Q: What does ωB97X-D3(BJ) give for gaseous BaI2⁻ (doublet, anion of: barium diiodide)?
A: The Ba-I distance (center to ligand) is 3.114 Å and the I-Ba-I angle is 120 degrees.